formula & symmetry & method & result \\
\hline
orthorhombic Y$_2$O$_2$S & Immm & DFT-r2SCAN & electron mass (along a) 0.38 m_e; electron mass (along b) 0.80 m_e; electron mass (along c) 1.5 m_e \\
monoclinic Al$_3$TlS$_5$ & C2/m & DFT-r2SCAN & electron mass (along b) 0.55 m_e; electron mass (at 6° from c) 1.2 m_e; electron mass (at 6° from the normal to the bc plane) 2.7 m_e \\